Relaxed structures from a DFT study of these cases:
- bis(acetylacetonato)dicarbonylruthenium adsorbed on Si(100)-(2×1), with one H on each dimer atom
- the reaction Si-H* + Ru(acac)2(CO)2 → Si-Ru(acac)(CO)2* + Hacac (Ru(acac)2(CO)2 = bis(acetylacetonato)dicarbonylruthenium) on Si(100)-(2×1), with one H on each dimer atom
- the reaction Ru(acac)2(CO)2 → Ru(acac)(CO)2* + acac* (opening one of the surface's Si-Si bonds; Ru(acac)2(CO)2 = bis(acetylacetonato)dicarbonylruthenium) on Si(100)-(2×1), with one H on each dimer atom
- the reaction Ru(acac)2(CO)2 → RuC12H14O6* (in which the surface's Si-Si bond parts; Ru(acac)2(CO)2 = bis(acetylacetonato)dicarbonylruthenium) on Si(100)-(2×1), with one H on each dimer atom

They can include metastable forms and reference structures, such as a clean host or a free molecule. Learned potentials proposed many of the starting structures, and made any amorphous part.

A slab (C12H62O6RuSi112), relaxed in r2SCAN+rVV10 with the first 64 atoms held:
193
Lattice="15.3747 0 0 0 15.3747 0 0 0 32.5" pbc="T T F"
H 1.14 0 6.005
H 2.704 0 6.005
H 4.983 0 6.005
H 6.548 0 6.005
H 8.827 0 6.005
H 10.392 0 6.005
H 12.671 0 6.005
H 14.235 0 6.005
H 1.137 3.844 6
H 2.707 3.844 6
H 4.98 3.844 6
H 6.551 3.844 6
H 8.824 3.844 6
H 10.395 3.844 6
H 12.668 3.844 6
H 14.238 3.844 6
H 1.14 7.687 6.005
H 2.704 7.687 6.005
H 4.983 7.687 6.005
H 6.548 7.687 6.005
H 8.827 7.687 6.005
H 10.392 7.687 6.005
H 12.671 7.687 6.005
H 14.235 7.687 6.005
H 1.137 11.531 6
H 2.707 11.531 6
H 4.98 11.531 6
H 6.551 11.531 6
H 8.824 11.531 6
H 10.395 11.531 6
H 12.668 11.531 6
H 14.238 11.531 6
Si 0 0 6.928
Si 3.844 0 6.928
Si 7.687 0 6.928
Si 11.531 0 6.928
Si 0 3.844 6.928
Si 3.844 3.844 6.928
Si 7.687 3.844 6.928
Si 11.531 3.844 6.928
Si 0 7.687 6.928
Si 3.844 7.687 6.928
Si 7.687 7.687 6.928
Si 11.531 7.687 6.928
Si 0 11.531 6.928
Si 3.844 11.531 6.928
Si 7.687 11.531 6.928
Si 11.531 11.531 6.928
Si 0 1.922 8.287
Si 3.844 1.922 8.287
Si 7.687 1.922 8.287
Si 11.531 1.922 8.287
Si 0 5.766 8.287
Si 3.844 5.766 8.287
Si 7.687 5.766 8.287
Si 11.531 5.766 8.287
Si 0 9.609 8.287
Si 3.844 9.609 8.287
Si 7.687 9.609 8.287
Si 11.531 9.609 8.287
Si 0 13.453 8.287
Si 3.844 13.453 8.287
Si 7.687 13.453 8.287
Si 11.531 13.453 8.287
Si 1.922 1.955 9.645
Si 5.766 1.954 9.645
Si 9.609 1.956 9.645
Si 13.453 1.957 9.644
Si 1.922 5.731 9.645
Si 5.766 5.731 9.645
Si 9.609 5.731 9.645
Si 13.453 5.731 9.645
Si 1.921 9.643 9.642
Si 5.767 9.643 9.642
Si 9.609 9.64 9.644
Si 13.453 9.64 9.644
Si 1.921 13.422 9.643
Si 5.766 13.422 9.642
Si 9.61 13.421 9.643
Si 13.452 13.421 9.643
Si 1.923 0.001 10.92
Si 5.764 0 10.919
Si 9.61 0.001 10.917
Si 13.452 0.002 10.917
Si 1.919 7.688 10.914
Si 5.769 7.688 10.914
Si 9.608 7.685 10.921
Si 13.454 7.685 10.92
Si 1.922 3.842 11.089
Si 5.765 3.842 11.089
Si 9.607 3.844 11.091
Si 13.456 3.844 11.091
Si 1.921 11.533 11.08
Si 5.768 11.532 11.08
Si 9.611 11.531 11.082
Si 13.45 11.53 11.08
Si 7.689 0.001 12.232
Si 11.531 0.001 12.234
Si 15.372 0.002 12.231
Si 0.001 7.684 12.239
Si 3.844 7.694 12.22
Si 7.686 7.684 12.24
Si 11.531 7.687 12.235
Si 3.844 15.373 12.239
Si 0.004 3.842 12.498
Si 3.843 3.837 12.493
Si 7.684 3.842 12.495
Si 11.532 3.842 12.49
Si 3.845 11.538 12.475
Si 7.69 11.533 12.481
Si 11.53 11.532 12.485
Si 15.37 11.531 12.477
Si 0.005 1.808 13.736
Si 3.846 1.805 13.739
Si 7.681 1.808 13.732
Si 11.531 1.811 13.732
Si 0.007 5.875 13.743
Si 3.843 5.882 13.708
Si 7.681 5.873 13.743
Si 11.532 5.875 13.729
Si 3.845 9.511 13.709
Si 7.689 9.505 13.723
Si 11.531 9.501 13.727
Si 15.373 9.505 13.721
Si 3.845 13.556 13.728
Si 7.687 13.561 13.72
Si 11.53 13.562 13.727
Si 15.372 13.559 13.714
Si 9.606 1.202 14.947
Si 13.454 1.198 14.949
Si 1.94 6.509 14.939
Si 5.748 6.505 14.939
Si 9.611 6.486 14.949
Si 1.927 8.912 14.932
Si 5.761 8.909 14.935
Si 9.608 8.895 14.946
Si 13.454 8.896 14.946
Si 1.915 14.145 14.941
Si 5.769 14.157 14.949
Si 9.606 14.168 14.945
Si 13.455 14.164 14.943
Si 1.925 1.175 14.95
Si 5.766 1.189 14.959
Si 13.453 6.487 14.95
H 1.931 1.688 16.348
H 9.608 1.735 16.343
H 13.451 1.724 16.347
H 1.995 6.008 16.34
H 5.693 6.002 16.341
H 9.622 5.955 16.346
H 13.443 5.959 16.348
H 1.931 9.445 16.328
H 5.756 9.441 16.33
H 9.608 9.43 16.341
H 13.454 9.432 16.34
H 1.886 13.59 16.324
H 5.792 13.602 16.333
H 9.605 13.631 16.338
H 13.459 13.627 16.337
H 5.77 1.72 16.351
H 0.765 3.803 16.634
H 6.972 3.968 16.924
C 0.393 3.945 17.65
H 14.705 3.715 17.69
H 0.534 5 17.896
O 3.756 15.057 17.861
C 7.15 4.254 17.961
H 7.483 5.289 18.009
H 7.949 3.611 18.342
C 3.759 0.61 18.539
O 5.296 2.939 18.479
O 2.455 3.161 18.455
C 1.192 3.109 18.607
C 5.916 4.008 18.784
Ru 3.805 2.11 19.628
C 0.503 2.381 19.584
H 14.799 2.447 19.563
C 5.58 4.909 19.8
H 6.192 5.796 19.881
C 1.061 1.635 20.627
C 5.069 1.277 20.705
C 4.515 4.793 20.702
O 2.298 1.417 20.833
O 3.725 3.801 20.809
O 5.847 0.762 21.37
H 14.483 1.225 21.462
H 3.222 6.274 21.502
H 4.937 6.74 21.547
C 0.157 1.002 21.645
H 0.306 15.296 21.636
C 4.24 5.914 21.661
H 0.436 1.355 22.639
H 4.286 5.533 22.683

A slab (C12H62O6RuSi112), relaxed in r2SCAN+rVV10 with the first 64 atoms held:
193
Lattice="15.3747 0 0 0 15.3747 0 0 0 32.5" pbc="T T F"
H 1.14 0 6.005
H 2.704 0 6.005
H 4.983 0 6.005
H 6.548 0 6.005
H 8.827 0 6.005
H 10.392 0 6.005
H 12.67 0 6.005
H 14.235 0 6.005
H 1.136 3.844 6
H 2.707 3.844 6
H 4.98 3.844 6
H 6.551 3.844 6
H 8.824 3.844 6
H 10.394 3.844 6
H 12.668 3.844 6
H 14.238 3.844 6
H 1.14 7.687 6.005
H 2.704 7.687 6.005
H 4.983 7.687 6.005
H 6.548 7.687 6.005
H 8.827 7.687 6.005
H 10.392 7.687 6.005
H 12.67 7.687 6.005
H 14.235 7.687 6.005
H 1.136 11.531 6
H 2.707 11.531 6
H 4.98 11.531 6
H 6.551 11.531 6
H 8.824 11.531 6
H 10.394 11.531 6
H 12.668 11.531 6
H 14.238 11.531 6
Si 0 0 6.928
Si 3.844 0 6.928
Si 7.687 0 6.928
Si 11.531 0 6.928
Si 0 3.844 6.928
Si 3.844 3.844 6.928
Si 7.687 3.844 6.928
Si 11.531 3.844 6.928
Si 0 7.687 6.928
Si 3.844 7.687 6.928
Si 7.687 7.687 6.928
Si 11.531 7.687 6.928
Si 0 11.531 6.928
Si 3.844 11.531 6.928
Si 7.687 11.531 6.928
Si 11.531 11.531 6.928
Si 0 1.922 8.287
Si 3.844 1.922 8.287
Si 7.687 1.922 8.287
Si 11.531 1.922 8.287
Si 0 5.766 8.287
Si 3.844 5.766 8.287
Si 7.687 5.766 8.287
Si 11.531 5.766 8.287
Si 0 9.609 8.287
Si 3.844 9.609 8.287
Si 7.687 9.609 8.287
Si 11.531 9.609 8.287
Si 0 13.453 8.287
Si 3.844 13.453 8.287
Si 7.687 13.453 8.287
Si 11.531 13.453 8.287
Si 1.925 1.949 9.65
Si 5.766 1.96 9.647
Si 13.453 1.956 9.644
Si 1.92 5.735 9.64
Si 5.766 5.729 9.647
Si 9.61 5.732 9.643
Si 13.452 5.732 9.643
Si 1.919 9.636 9.638
Si 5.766 9.635 9.643
Si 9.612 9.633 9.636
Si 13.454 9.646 9.641
Si 5.766 13.42 9.643
Si 13.452 13.422 9.641
Si 9.606 1.949 9.651
Si 1.926 13.431 9.65
Si 9.605 13.433 9.652
Si 1.945 0.004 10.95
Si 5.766 0.002 10.916
Si 13.448 0 10.916
Si 1.923 7.686 10.918
Si 5.768 7.682 10.922
Si 9.609 7.684 10.918
Si 13.457 7.691 10.909
Si 9.581 0.006 10.955
Si 1.915 3.849 11.076
Si 5.767 3.845 11.097
Si 9.611 3.845 11.083
Si 13.45 3.844 11.086
Si 1.91 11.525 11.066
Si 5.766 11.527 11.075
Si 9.627 11.522 11.061
Si 13.455 11.536 11.082
Si 11.526 0.004 12.24
Si 15.372 -0.001 12.231
Si 0 7.69 12.23
Si 3.845 7.683 12.235
Si 7.69 7.677 12.241
Si 11.538 7.694 12.223
Si 3.884 0.01 12.276
Si 7.642 0.012 12.284
Si 7.71 11.506 12.444
Si 3.827 3.848 12.48
Si 7.7 3.842 12.494
Si 11.529 3.84 12.489
Si 15.373 3.846 12.484
Si 0 11.535 12.483
Si 3.827 11.515 12.455
Si 11.535 11.537 12.481
Si 3.841 1.837 13.749
Si 11.519 1.81 13.739
Si 15.365 1.812 13.718
Si 0 5.878 13.724
Si 3.843 5.872 13.732
Si 7.694 5.868 13.746
Si 11.54 5.882 13.711
Si -0.001 9.505 13.72
Si 3.846 9.502 13.72
Si 7.689 9.5 13.718
Si 11.538 9.508 13.715
Si 3.819 13.53 13.707
Si 7.724 13.515 13.693
Si 0 13.565 13.728
Si 11.531 13.564 13.729
Si 7.671 1.832 13.774
Si 1.906 1.208 14.941
Si 13.449 1.205 14.948
Si 1.919 6.501 14.938
Si 9.631 6.509 14.931
Si 13.453 6.489 14.941
Si 1.922 8.905 14.937
Si 5.768 8.896 14.942
Si 9.616 8.911 14.932
Si 13.454 8.897 14.942
Si 13.453 14.172 14.949
Si 9.603 1.197 14.976
Si 5.763 6.486 14.954
Si 5.779 13.45 14.99
Si 1.919 14.173 14.955
Si 9.611 14.158 14.96
Si 5.741 1.871 15.15
H 5.734 3.195 15.821
H 5.766 12.181 15.768
O 5.834 14.607 16.2
H 1.873 1.729 16.335
H 13.461 1.741 16.343
H 1.902 5.996 16.341
H 9.694 6.015 16.332
H 13.448 5.951 16.335
H 1.922 9.438 16.332
H 5.767 9.431 16.335
H 9.617 9.442 16.328
H 13.453 9.433 16.335
H 9.605 13.605 16.345
H 13.455 13.635 16.343
H 9.623 1.712 16.375
H 5.744 5.966 16.353
H 1.92 13.64 16.35
C 5.809 0.516 16.519
H 2.525 4.071 17.334
H 7.868 4.933 17.303
H 9.309 4.077 17.821
O 7.267 2.504 17.98
O 4.517 2.563 18.121
C 8.38 4.527 18.178
Ru 5.896 1.028 18.335
C 2.531 3.761 18.381
C 3.306 2.482 18.5
C 7.142 15.07 18.622
H 1.506 3.669 18.733
C 7.511 3.465 18.784
O 7.884 14.205 18.778
H 3.045 4.547 18.939
H 8.608 5.335 18.869
O 4.423 15.088 18.863
C 2.665 1.333 18.977
H 2.539 13.415 19.04
C 3.224 0.057 19.117
H 1.623 1.435 19.247
C 2.366 14.312 19.634
H 1.307 14.564 19.626
C 7.075 3.611 20.102
O 5.799 1.63 20.39
H 7.409 4.499 20.62
H 2.667 14.083 20.66
C 6.285 2.709 20.833
C 5.978 3.011 22.274
H 4.897 2.991 22.42
H 6.374 3.971 22.597
H 6.397 2.22 22.9
